gas-phase DI channel e⁻ + CrS2 → 2e⁻ + CrS⁺ + S; PBE0-D3(BJ)//ωB97X-D3(BJ) (remark: not checked against measurements); thermochemical threshold at 0 K: 10.92 eV
gas-phase dissociative electron attachment e⁻ + IrMeCl → IrMe + Cl⁻; ωB97M-V//ωB97X-D3(BJ) (remark: not checked against measurements; a ground state's spin is unsure); thermochemical threshold at 0 K: -0.23 eV
gas-phase ion-pair formation e⁻ + CuEt → Cu⁻ + C2H5⁺ + e⁻; CCSD(T)//ωB97X-D3(BJ) (remark: not checked against measurements); thermochemical threshold at 0 K: 9.17 eV
gas-phase dissociative ionization e⁻ + Mo(NtBu)2Cl2 → Mo(NtBu)Cl2 + NtBu⁺ (rearranged) + 2 e⁻; ωB97M-V//ωB97X-D3(BJ) (remark: not checked against measurements; the double hybrid and the other functionals disagree); thermochemical threshold at 0 K: 10.19 eV
the gas-phase dissociative ionization e⁻ + InMe2(iBu) → InMe(iBu) + CH3⁺ + 2 e⁻; ωB97M-V//ωB97X-D3(BJ) (remark: not checked against measurements); thermochemical threshold at 0 K: 12.49 eV
the gas-phase dissociative electron attachment e⁻ + InCl2(OPh) → InCl2 + OPh⁻; PBE0-D3(BJ)//ωB97X-D3(BJ) (remark: not checked against measurements); thermochemical threshold at 0 K: -0.10 eV
gas-phase CF3⁺ formation via e⁻ + Ti(CF3)Cl3 → TiCl3 + CF3⁺ + 2e⁻; B2GP-PLYP-D3(BJ)//ωB97X-D3(BJ) (remark: not checked against measurements); thermochemical threshold at 0 K: 11.16 eV
dissociative electron ionisation of an isolated VCl3I molecule giving neutral VCl2I, Cl⁺ and 2 outgoing electrons; ωB97M-V//ωB97X-D3(BJ) (remark: not checked against measurements); thermochemical threshold at 0 K: 15.85 eV
gas-phase dissociative ionization e⁻ + SiCl2(NHtBu) → SiCl(NHtBu) + Cl⁺ + 2 e⁻; ωB97M-V//ωB97X-D3(BJ) (remark: not checked against measurements); thermochemical threshold at 0 K: 15.57 eV
the gas-phase dissociative ionization e⁻ + TiEtCl2 → TiEtCl + Cl⁺ + 2 e⁻; r2SCAN-D4//ωB97X-D3(BJ) (remark: not checked against measurements); thermochemical threshold at 0 K: 17.97 eV
gas-phase dissociative ionization e⁻ + BH2(vinyl) → BH(vinyl) + H⁺ + 2 e⁻; PBE0-D3(BJ)//ωB97X-D3(BJ) (remark: not checked against measurements); thermochemical threshold at 0 K: 17.79 eV
gas-phase ion-pair formation e⁻ + PhCOOH → C7H5O2⁺ (SMILES [O]C(=O)c1ccccc1) (rearranged) + H⁻ + e⁻, parent molecule: benzoic acid; r2SCAN-D4//ωB97X-D3(BJ) (remark: not checked against measurements); thermochemical threshold at 0 K: 11.27 eV
reaction NiBr(NH2)(g) + e⁻ → NiBr⁻(g) + NH2(g); ωB97M-V//ωB97X-D3(BJ) (remark: not checked against measurements; a ground state's spin is unsure); thermochemical threshold at 0 K: 1.59 eV
dissociative attachment process e + GeCl2(OH)2 → Cl + GeCl(OH)2⁻ in the gas phase; r2SCAN-D4//ωB97X-D3(BJ) (remark: not checked against measurements); thermochemical threshold at 0 K: 0.97 eV
gas-phase dissociative ionization e⁻ + Mn(MeCp)(CO)2 → Mn(CO)2 + MeCp⁺ + 2 e⁻; ωB97M-V//ωB97X-D3(BJ) (remark: not checked against measurements; a ground state's spin is unsure); thermochemical threshold at 0 K: 11.71 eV
the gas-phase dissociative electron attachment e⁻ + RuCpH(CO) → RuCp(CO) + H⁻; B2GP-PLYP-D3(BJ)//ωB97X-D3(BJ) (remark: not checked against measurements); thermochemical threshold at 0 K: 2.51 eV
the gas-phase dissociative electron attachment e⁻ + AlMe2(OSiH3) → AlMe2 + SiH3O⁻; ωB97M-V//ωB97X-D3(BJ) (remark: not checked against measurements); thermochemical threshold at 0 K: 2.78 eV
dissociative attachment process e + SiH2Br2 → H⁻ + SiHBr2 in the gas phase; ωB97M-V//ωB97X-D3(BJ) (remark: not checked against measurements); thermochemical threshold at 0 K: 3.05 eV
the gas-phase dissociative electron attachment e⁻ + LaI2(OH) → LaI2⁻ + OH; CCSD(T)//ωB97X-D3(BJ) (remark: not checked against measurements); thermochemical threshold at 0 K: 3.93 eV
gas-phase DI channel e⁻ + TiCl2(OH) → 2e⁻ + TiCl(OH)⁺ + Cl; B2GP-PLYP-D3(BJ)//ωB97X-D3(BJ) (remark: not checked against measurements); thermochemical threshold at 0 K: 12.11 eV
the gas-phase dissociative ionization e⁻ + VI → V⁺ + I + 2 e⁻; B2GP-PLYP-D3(BJ)//ωB97X-D3(BJ) (remark: not checked against measurements; includes a large, rough spin-orbit shift); thermochemical threshold at 0 K: 9.59 eV
gas-phase H2O⁺ formation via e⁻ + CoCl2(OH2) → CoCl2 + H2O⁺ + 2e⁻; CCSD(T)//ωB97X-D3(BJ) (remark: not checked against measurements); thermochemical threshold at 0 K: 13.26 eV
gas-phase dissociative ionization e⁻ + WF5(NHMe) → WF4(NHMe)⁺ + F + 2 e⁻; B2GP-PLYP-D3(BJ)//ωB97X-D3(BJ) (remark: not checked against measurements); thermochemical threshold at 0 K: 12.58 eV
the gas-phase dissociative electron attachment e⁻ + RhCp(CO)(CNMe) → RhCp(CO) + CNMe⁻ (as loosely held pieces), CNMe: methyl isocyanide; B2GP-PLYP-D3(BJ)//ωB97X-D3(BJ) (remark: not checked against measurements; a ground state's spin is unsure); thermochemical threshold at 0 K: 2.75 eV
dissociative electron ionisation of an isolated CH2ClCH2Cl molecule giving neutral CH2ClCHCl, H⁺ and 2 outgoing electrons, parent molecule: 1,2-dichloroethane; ωB97M-V//ωB97X-D3(BJ); thermochemical threshold at 0 K: 17.55 eV
gas-phase dissociative electron attachment e⁻ + (SiMeCl2)2 → SiMeCl2⁻ + SiMeCl2, parent molecule: 1,1,2,2-tetrachloro-1,2-dimethyldisilane; B2GP-PLYP-D3(BJ)//ωB97X-D3(BJ) (remark: not checked against measurements); thermochemical threshold at 0 K: 1.25 eV
gas-phase dissociative ionization e⁻ + TeCl(OEt) → TeCl + OEt⁺ (rearranged) + 2 e⁻; ωB97M-V//ωB97X-D3(BJ) (remark: not checked against measurements); thermochemical threshold at 0 K: 8.42 eV
gas-phase ion-pair formation e⁻ + MoCl5(SMe2) → MoCl4(SMe2)⁺ + Cl⁻ + e⁻; PBE0-D3(BJ)//ωB97X-D3(BJ) (remark: not checked against measurements); thermochemical threshold at 0 K: 6.36 eV
gas-phase NO⁺ formation via e⁻ + Mo(CO)2(NO) → Mo(CO)2 + NO⁺ + 2e⁻; CCSD(T)//ωB97X-D3(BJ) (remark: not checked against measurements; some of this molecule's thresholds have a large triples correction; spin-contaminated; a ground state's spin is unsure); thermochemical threshold at 0 K: 12.06 eV
gas-phase dissociative ionization e⁻ + Hf(NMe2)(OH)2 → Hf(NMe2)(OH) + OH⁺ + 2 e⁻; CCSD(T)//ωB97X-D3(BJ) (remark: not checked against measurements); thermochemical threshold at 0 K: 18.31 eV
gas-phase dissociative ionization e⁻ + ZrCpMe3 → ZrCpMe2⁺ + CH3 + 2 e⁻; r2SCAN-D4//ωB97X-D3(BJ) (remark: not checked against measurements); thermochemical threshold at 0 K: 8.76 eV
gas-phase dissociative electron attachment e⁻ + TaF4(NHMe) → TaF3(NHMe) + F⁻; PBE0-D3(BJ)//ωB97X-D3(BJ) (remark: not checked against measurements); thermochemical threshold at 0 K: 2.94 eV